DFT results

triclinic Nb2Li8O9 (#2), H_i defect by r²SCAN with HSE06 band edges => (+/-) defect level above the top of the valence band 3.39 eV, (+/-) defect level below the bottom of the conduction band 1.55 eV
Ca1.5Sr2.5IrO6 (#167), configurationally random alloy by HSE06 => theoretical band gap E_g 1.29 eV
tetragonal Zn2CdMg2Te5 (#119), N_Te defect, 2c lattice site at (0, 0.5, 0.25) in reduced coordinates by HSE06 => (0/-) defect level above the top of the valence band 0.12 eV, (0/-) defect level below the bottom of the conduction band 2.21 eV
trigonal MoTeSe (#164) by r²SCAN+rVV10 => volume 23.1 Å^3/atom
cubic Rh2HgSe4 (#227), F_Se defect, Δμ at the growth limit of lowest defect ΔH_f by r²SCAN with HSE06 band edges => formation energy for E_F in the middle of the band gap 0.90 eV
orthorhombic tetraindium triselenide(1 0 0) slab (#58), top layer In, then In and InSe by r²SCAN+rVV10 => surface energy 0.60 J m⁻²
Lu2SiO5 (P21/c), Al on Si's site by HSE06 (remark: further charges may be stable) => (0/-) defect level above the top of the valence band 0.95 eV, (0/-) defect level below the bottom of the conduction band 5.39 eV
cubic TiSr6O8 (#225), Ti_i defect by r²SCAN with HSE06 band edges (remark: further charges may be stable) => number of unpaired electrons per defect of charge +4 0.00, number of unpaired electrons per defect of charge +3 1, number of unpaired electrons per defect of charge +2 0.00